Formula; Symmetry; Theory; Real part of the dielectric function at 633 nm; ε_2 at 633 nm
BaSi2; No. 191; DFT-r2SCAN; -4.0; 4.8
AgAuF; P3m1; DFT-r2SCAN; 4.1; 6.3
Zn15Mg2Sr2; No. 166; DFT-r2SCAN; -19; 30
Zn12Sm; No. 139; DFT-r2SCAN; 4.9; 35
ZnIrMgSi; No. 186; DFT-r2SCAN; 4.9; 12
Pt12Sn3Bi; P4/mmm; DFT-r2SCAN; 14; 43
AgIr5Sc6; No. 71; DFT-r2SCAN; -6.6; 12
Zn4LaCa; No. 71; DFT-r2SCAN; -10; 10
Rh2MnTi; No. 123; DFT-r2SCAN; 6.9; 23
SrBa2Si6; No. 191; DFT-r2SCAN; -5.0; 4.5
Ni2La3B2N3; No. 139; DFT-r2SCAN; 7.2; 6.3
ZnCuZr; No. 71; DFT-r2SCAN; -9.7; 34
Rh8Ba3B6; No. 69; DFT-r2SCAN; 3.4; 18
ScNi4Ga2; Fmmm; DFT-r2SCAN; -2.2; 14
Bi3Pt; No. 204; r²SCAN+rVV10; -8.6; 23
GaRh5Y6; No. 71; DFT-r2SCAN; -4.8; 8.5